Simulation summary

formula	space group	functional	cell volume per atom [Å^3/atom]
tetragonal Rh2Mo4Nb5Ta	I4/mmm	r2SCAN+SOC	16.5